DFT results

crystal & symmetry & theory & reflectance at 450 nm [%] & reflectance at 550 nm [%] & reflectance at 633 nm [%] & reflectance at 650 nm [%] \\
\hline
Zr4NiCu & I422 & DFT (r2SCAN) & 57 & 59 & 66 & 68 \\
Pd$_{6}$Al$_{2}$B & Fm$\bar{3}$m, No. 225 & DFT (r2SCAN) & 57 & 63 & 68 & 68 \\
La$_{4}$Cu$_{2}$N & I4/mmm, No. 139 & DFT (r2SCAN) & 47 & 54 & 50 & 50 \\
Mn$_{2}$IrSi & F$\bar{4}$3m, No. 216 & DFT (r2SCAN) & 45 & 51 & 46 & 47 \\
Sr$_{2}$Au$_{3}$Al & Pmm2, No. 25 & DFT (r2SCAN) & 50 & 46 & 56 & 61 \\
Y$_{2}$Ni$_{5}$Zn$_{12}$ & R$\bar{3}$m, No. 166 & DFT (r2SCAN) & 52 & 56 & 62 & 63 \\
V2RhAu & P4/mmm & DFT (r2SCAN) & 62 & 60 & 56 & 56 \\
FePt$_{2}$Cu & Pmmm, No. 47 & DFT (r2SCAN) & 64 & 62 & 61 & 62 \\
BaLaN4 & C2 & DFT (r2SCAN) & 24 & 49 & 62 & 63 \\
Ti2Ta3Mo4 & P-3m1 & DFT (r2SCAN) & 53 & 54 & 56 & 57 \\
Y$_{5}$ZnAl$_{4}$ & P4/mmm, No. 123 & DFT (r2SCAN) & 57 & 60 & 62 & 61 \\
Cu4Au3Zn4 & Immm & DFT (r2SCAN) & 49 & 79 & 87 & 88 \\
Y$_{4}$Cu$_{2}$AuZn & R$\bar{3}$m, No. 166 & DFT (r2SCAN) & 35 & 41 & 45 & 47 \\
La2Ru2In & C2/c & DFT (r2SCAN) & 55 & 55 & 54 & 54 \\
SrIrIn5 & P4/mmm & DFT (r2SCAN) & 61 & 63 & 62 & 63 \\
Nb5AlSn2 & I4/mcm & DFT (r2SCAN) & 50 & 53 & 54 & 55 \\
SrLaPt & P4/mmm, No. 123 & DFT (r2SCAN) & 31 & 64 & 61 & 60 \\
CaY$_{2}$Sb$_{2}$ & P4/mbm, No. 127 & r2SCAN+rVV10 & 36 & 37 & 41 & 41 \\
Ca$_{2}$Cu$_{3}$ZnAl$_{4}$ & P$\bar{4}$m2, No. 115 & DFT (r2SCAN) & 58 & 61 & 73 & 73 \\
Sc$_{7}$Mg$_{2}$ & P$\bar{3}$1m, No. 162 & DFT (r2SCAN) & 52 & 54 & 56 & 56 \\
Ca5Au4Bi & P4/mmm & DFT (r2SCAN) & 41 & 64 & 73 & 73 \\
Ti$_{3}$Ta$_{3}$Ir$_{2}$ & R32, No. 155 & DFT (r2SCAN) & 64 & 64 & 64 & 64 \\
Ti$_{3}$InC & Cmcm, No. 63 & DFT (r2SCAN) & 44 & 49 & 49 & 50 \\
ScNb$_{2}$Ge$_{2}$ & P4/mbm, No. 127 & DFT (r2SCAN) & 49 & 52 & 51 & 51 \\